DFT results

With r2SCAN, we obtain for monoclinic BaMg2Ga2N4 (Cm, No. 8) a Ba root mean square displacement (1D RMSD) at 0 K of 0.036 Å, a Mg root mean square displacement (1D RMSD) at 0 K of 0.050 Å, a Ga root mean square displacement (1D RMSD) at 0 K of 0.036 Å and a N root mean square displacement (1D RMSD) at 0 K of 0.054 Å.
Calculations on cubic LaPdBi (F-43m, No. 216) with r2SCAN+rVV10 yield a La root mean square displacement (1D RMSD) at 0 K of 0.035 Å, a Pd root mean square displacement (1D RMSD) at 0 K of 0.044 Å and a Bi root mean square displacement (1D RMSD) at 0 K of 0.032 Å.
Calculations on hexagonal Sr3FeN3 (P63/m, No. 176) with r2SCAN yield a Sr root mean square displacement (1D RMSD) at 0 K of 0.042 Å, a Fe root mean square displacement (1D RMSD) at 0 K of 0.040 Å and a N root mean square displacement (1D RMSD) at 0 K of 0.062 Å.
With r2SCAN+rVV10, we obtain for monoclinic Ba2SiTe2Se2 (P21/m, No. 11) a Ba root mean square displacement (1D RMSD) at 0 K of 0.043 Å, a Si root mean square displacement (1D RMSD) at 0 K of 0.050 Å, a Te root mean square displacement (1D RMSD) at 0 K of 0.045 Å and a Se root mean square displacement (1D RMSD) at 0 K of 0.046 Å.
Calculations on LaBiO4 (P21/c) with r2SCAN yield a La root mean square displacement (1D RMSD) at 0 K of 0.033 Å, a Bi root mean square displacement (1D RMSD) at 0 K of 0.027 Å and an O root mean square displacement (1D RMSD) at 0 K of 0.060 Å.
Calculations on monoclinic La2ScGaO6 (P21/c, No. 14) with r2SCAN yield a La root mean square displacement (1D RMSD) at 0 K of 0.034 Å, a Sc root mean square displacement (1D RMSD) at 0 K of 0.038 Å, a Ga root mean square displacement (1D RMSD) at 0 K of 0.035 Å and an O root mean square displacement (1D RMSD) at 0 K of 0.057 Å.
Calculations on hexagonal Ca5(PO4)3Br (P63/m, No. 176) with r2SCAN yield a Ca root mean square displacement (1D RMSD) at 0 K of 0.050 Å, a P root mean square displacement (1D RMSD) at 0 K of 0.041 Å, an O root mean square displacement (1D RMSD) at 0 K of 0.061 Å and a Br root mean square displacement (1D RMSD) at 0 K of 0.047 Å.
Calculations on double perovskite Sr2YSbO6 with r2SCAN yield a Sr root mean square displacement (1D RMSD) at 0 K of 0.041 Å, an Y root mean square displacement (1D RMSD) at 0 K of 0.033 Å, a Sb root mean square displacement (1D RMSD) at 0 K of 0.028 Å and an O root mean square displacement (1D RMSD) at 0 K of 0.059 Å.
Calculations on CsCl-type LiAg with r2SCAN yield a Li root mean square displacement (1D RMSD) at 0 K of 0.091 Å and an Ag root mean square displacement (1D RMSD) at 0 K of 0.051 Å.
With r2SCAN, we obtain for rhombohedral CdHPO3 (R-3, No. 148) a Cd root mean square displacement (1D RMSD) at 0 K of 0.040 Å, a H root mean square displacement (1D RMSD) at 0 K of 0.132 Å, a P root mean square displacement (1D RMSD) at 0 K of 0.045 Å and an O root mean square displacement (1D RMSD) at 0 K of 0.063 Å.
With r2SCAN+rVV10, we obtain for orthorhombic Ba2FeS3 (Pnma, No. 62) a Ba root mean square displacement (1D RMSD) at 0 K of 0.039 Å, a Fe root mean square displacement (1D RMSD) at 0 K of 0.048 Å and a S root mean square displacement (1D RMSD) at 0 K of 0.054 Å.
Calculations on orthorhombic Ba4InNbO8 (Cmmm, No. 65) with r2SCAN yield a Ba root mean square displacement (1D RMSD) at 0 K of 0.037 Å, an In root mean square displacement (1D RMSD) at 0 K of 0.031 Å, a Nb root mean square displacement (1D RMSD) at 0 K of 0.031 Å and an O root mean square displacement (1D RMSD) at 0 K of 0.064 Å.
Calculations on monoclinic Pr3Si2S8I (C2/c, No. 15) with r2SCAN yield a Pr root mean square displacement (1D RMSD) at 0 K of 0.038 Å, a Si root mean square displacement (1D RMSD) at 0 K of 0.048 Å, a S root mean square displacement (1D RMSD) at 0 K of 0.053 Å and an I root mean square displacement (1D RMSD) at 0 K of 0.048 Å.
Calculations on FeV2Se4 (Cm) with r2SCAN yield a Fe root mean square displacement (1D RMSD) at 0 K of 0.049 Å, a V root mean square displacement (1D RMSD) at 0 K of 0.045 Å and a Se root mean square displacement (1D RMSD) at 0 K of 0.040 Å.
With r2SCAN+rVV10, we obtain for rhombohedral CaLaAsSe (R3m, No. 160) a Ca root mean square displacement (1D RMSD) at 0 K of 0.052 Å, a La root mean square displacement (1D RMSD) at 0 K of 0.036 Å, an As root mean square displacement (1D RMSD) at 0 K of 0.042 Å and a Se root mean square displacement (1D RMSD) at 0 K of 0.044 Å.
Calculations on Bi3Ga5O12 (Ia-3d) with r2SCAN yield a Bi root mean square displacement (1D RMSD) at 0 K of 0.034 Å, a Ga root mean square displacement (1D RMSD) at 0 K of 0.036 Å and an O root mean square displacement (1D RMSD) at 0 K of 0.056 Å.